Calculated properties

DFT-r2SCAN gives C15 HfV2 (Fd-3m) an E_form of 0.03 eV/atom.

rVV10, under hydrostatic pressure gives calcite-type ferrous carbonate a B0 of 112 GPa. Experiment gives it a bulk modulus of 123.7 GPa (siderite, adiabatic).